{"formula": "orthorhombic AuTl2RbO2", "sg": "Pnnm", "xc": "r²SCAN with spin–orbit coupling", "valence spin splitting [meV]": 0.00, "valence spin splitting coefficient α [eV Å]": 0.00, "conduction spin splitting [meV]": 0.00, "conduction spin splitting coefficient α [eV Å]": 0.00}
{"formula": "monoclinic NaK2BAs2", "sg": "C2/m", "xc": "r²SCAN with spin–orbit coupling", "valence spin splitting [meV]": 0.00, "valence spin splitting coefficient α [eV Å]": 0.00, "conduction spin splitting [meV]": 0.00, "conduction spin splitting coefficient α [eV Å]": 0.00}
{"formula": "rhombohedral NbCs3PoS3", "sg": "R3m", "xc": "r²SCAN with spin–orbit coupling", "valence spin splitting [meV]": 18, "valence spin splitting coefficient α [eV Å]": 0.10, "conduction spin splitting [meV]": 1}
{"formula": "triclinic Ti11Ba4O26", "sg": "P1", "xc": "r²SCAN with spin–orbit coupling", "valence spin splitting [meV]": 2, "conduction spin splitting [meV]": 7, "conduction spin splitting coefficient α [eV Å]": 0.06}
{"formula": "trigonal TlLuSe2O8", "sg": "P-3m1", "xc": "r²SCAN with spin–orbit coupling", "valence spin splitting [meV]": 0.00, "valence spin splitting coefficient α [eV Å]": 0.00, "conduction spin splitting [meV]": 0.00, "conduction spin splitting coefficient α [eV Å]": 0.00}
{"formula": "triclinic C18H15Cl3PSb", "sg": "P-1", "xc": "r²SCAN with spin–orbit coupling", "valence spin splitting [meV]": 0.00, "valence spin splitting coefficient α [eV Å]": 0.00, "conduction spin splitting [meV]": 0.00, "conduction spin splitting coefficient α [eV Å]": 0.00}
{"formula": "trigonal ThCdTeO6", "sg": "P-31c", "xc": "r²SCAN with spin–orbit coupling", "valence spin splitting [meV]": 0.00, "valence spin splitting coefficient α [eV Å]": 0.00, "conduction spin splitting [meV]": 0.00, "conduction spin splitting coefficient α [eV Å]": 0.00}
{"formula": "CsTl2F3", "sg": "Pmc21", "xc": "r²SCAN with spin–orbit coupling", "valence spin splitting [meV]": 3, "conduction spin splitting [meV]": 13, "conduction spin splitting coefficient α [eV Å]": 0.13}
{"formula": "HgAlIO6", "sg": "P-31c", "xc": "r²SCAN with spin–orbit coupling", "valence spin splitting [meV]": 0.00, "valence spin splitting coefficient α [eV Å]": 0.00, "conduction spin splitting [meV]": 0.00, "conduction spin splitting coefficient α [eV Å]": 0.00}
{"formula": "hexagonal BI3", "sg": "P6_3/m", "xc": "r²SCAN with spin–orbit coupling", "valence spin splitting [meV]": 0.00, "valence spin splitting coefficient α [eV Å]": 0.00, "conduction spin splitting [meV]": 0.00, "conduction spin splitting coefficient α [eV Å]": 0.00}
{"formula": "CsKLi2Te2", "sg": "P4mm", "xc": "r²SCAN with spin–orbit coupling", "valence spin splitting [meV]": 0.00, "conduction spin splitting [meV]": 0.00}
{"formula": "monoclinic CsSb2F7", "sg": "C2/c", "xc": "r²SCAN with spin–orbit coupling", "valence spin splitting [meV]": 0.00, "valence spin splitting coefficient α [eV Å]": 0.00, "conduction spin splitting [meV]": 0.00, "conduction spin splitting coefficient α [eV Å]": 0.00}